Computed values

Q: What does r²SCAN+rVV10 give for FrCaP (space group P4/nmm)?
A: The electron density of states mass is 0.62 m_e, the effective density of conduction states at 300 K is 1.2e+19 per cm³, the distance to the next conduction band is 0.03 eV, the hole mass is 1.4 m_e, the hole density of states mass is 5.2 m_e and the effective density of valence states at 300 K is 3e+20 per cm³.